Computed values

optB88-vdW//rev-vdW-DF2 predicts that the reaction Zr(CH3CH(CH2)CH3)Cp2Cl* + H* → ZrCp2Cl* + CH3CH(CH3)CH3* on Al-terminated D023-ZrAl3(110) (remark: the same calculation in rev-vdW-DF2 missed its lab check; the saddle is only one stage's, and another may be higher; DFT didn't follow the whole path) has a barrier height from the separately adsorbed reactants of 1.38 eV.
r²SCAN gives a Ga atom (bonded to 5 O; 3.95 Å from the defect) at interstitial H (charge -1; as H on metal; nearest metals In at 1.8 Å, In at 2.0 Å, Ga at 2.7 Å, Ga at 2.9 Å and Ga at 3.0 Å) in amorphous In-Ga oxide (In:Ga = 1:2) (remark: not checked against measurements; a learned potential made the glass; usually not the lowest form at this charge; without the cell's charged background, about 0.2 eV higher per unit of positive charge; with the core hole its sign may differ) an initial-state Ga 1s core-level binding energy shift relative to the Ga average in the defect-free film of -0.43 eV and a Ga 1s binding energy shift in the initial-state approximation, relative to the same atom without the defect of -0.29 eV.
r2SCAN-D4//rev-vdW-DF2 gives solid Fe(C16H21N) (C16H21N has SMILES CCCCN(Cc1ccc[cH-]1)C[c-]1cccc1) (molecular crystal, space group P21/c, 4 formula units per primitive cell) (remark: the same calculation in rev-vdW-DF2 missed its lab check on differences between like compounds) an electronic sublimation energy (no vibrational corrections) of 102.8 kJ/mol, a heat of sublimation at 298 K (approximated as static energy − 2RT) of 97.9 kJ/mol and a D4 contribution to ΔE_sub (static) of 66.2 kJ/mol.
rev-vdW-DF2 predicts that chromium adatom on free-standing single-layer 1T-HfS2 (remark: such values missed their lab check) has an ε(0/−) − E_v of 1.28 eV, an E_c − ε(0/−) of -0.06 eV and an absolute (0/-1) transition level (vacuum level = 0) of -5.24 eV.